Simulation summary

(1-11)-oriented CuAl8Si7O28 surface (P1, no. 1) by r2SCAN (remark: may be polar) -> surface energy γ 1.06 J/m²
(001)-oriented SrCu2SiSe4 surface (I222, no. 23) by r2SCAN -> surface energy γ 0.31 J/m²
(001)-oriented CuMoO4-III surface by r2SCAN+U -> surface energy γ 0.39 J/m²
(01-12)-oriented Lu16Bi15MoO48 surface (R3, no. 146) by r2SCAN -> surface energy γ 0.78 J/m²
(041)-oriented YCoAl2 surface (Cmcm, no. 63), nonmagnetic calculation by r2SCAN -> surface energy γ 1.50 J/m²
(331)-oriented Heusler Ni2TiIn surface, nonmagnetic calculation by PBEsol -> surface energy γ 1.93 J/m²
(11-21)-oriented MgHg4Te5 surface (P3m1, no. 156) by r2SCAN+rVV10 -> surface energy γ 0.29 J/m²
(20-23)-oriented hcp Hf surface by r2SCAN -> surface energy γ 2.06 J/m²
(11-2)-oriented Li4MgHg surface (P21/m, no. 11) by r2SCAN -> surface energy γ 0.67 J/m²
(001)-oriented CuIn2PSe2 surface (I-4m2, no. 119) by r2SCAN+rVV10 (remark: may be polar) -> surface energy γ 1.15 J/m²
(01-11)-oriented anti-CdI2-type Ta2C surface by r2SCAN -> surface energy γ 2.68 J/m²
Bi6Ti3WO18 (P1), (-112) surface by r2SCAN -> surface energy γ 0.81 J/m²
(10-13)-oriented layered hexagonal MgMoN2 surface by r2SCAN -> surface energy γ 2.78 J/m²
(130)-oriented TiGeSi surface (Cmcm, no. 63) by r2SCAN -> surface energy γ 1.33 J/m²
(11-1)-oriented NaCaMgFeSi4O12 surface (C2, no. 5) by r2SCAN+U -> surface energy γ 1.25 J/m²
(10-11)-oriented RhSi2O(PO4)3 surface (P321, no. 150) by r2SCAN (remark: may be polar) -> surface energy γ 1.26 J/m²
(0001)-oriented BaIr surface (R-3m, no. 166) by r2SCAN+rVV10 -> surface energy γ 0.27 J/m²
(100)-oriented NbPd2Pt surface (Pmmn, no. 59) by r2SCAN -> surface energy γ 1.86 J/m²
(0001)-oriented Sc8MgTi9B36 surface (R-3m, no. 166) by r2SCAN -> surface energy γ 3.27 J/m²
(10-17)-oriented ErCu4Be surface (R3m, no. 160) by r2SCAN -> surface energy γ 1.85 J/m²
(001)-oriented Cu2HgSiTe2S2 surface (C2, no. 5) by r2SCAN -> surface energy γ 0.33 J/m²
(221)-oriented BeSnAsP surface (Cc, no. 9) by r2SCAN+rVV10 -> surface energy γ 1.08 J/m²
V6MnGa (Pm-3), (211) surface by r2SCAN -> surface energy γ 2.61 J/m²
(11-26)-oriented lithium niobate-type MgTiO3 surface by r2SCAN (remark: may be polar) -> surface energy γ 1.71 J/m²
(201)-oriented Ca8Mg8ZrO4(AsO4)7F8 surface (C2, no. 5) by r2SCAN (remark: perhaps lowered by a distortion) -> surface energy γ 0.69 J/m²
(101)-oriented L10 CrPt surface (P4/mmm, no. 123) by r2SCAN -> surface energy γ 2.07 J/m²
(40-1)-oriented Li2TlBr5 surface (Cm, no. 8) by r2SCAN+rVV10 (remark: may be polar) -> surface energy γ 0.18 J/m²
(310)-oriented K3BiTe3 surface (P213, no. 198) by r2SCAN+rVV10 -> surface energy γ 0.33 J/m²
(301)-oriented HoRh2Sn surface (I4/mmm, no. 139) by r2SCAN -> surface energy γ 1.41 J/m²
LaY (R3m), (0001) surface by r2SCAN -> surface energy γ 0.71 J/m²
(010)-oriented Zn2MnO4 surface (Pbam, no. 55) by r2SCAN -> surface energy γ 0.94 J/m²
(111)-oriented double perovskite Ba2CaMoO6 surface by r2SCAN+rVV10 -> surface energy γ 1.32 J/m²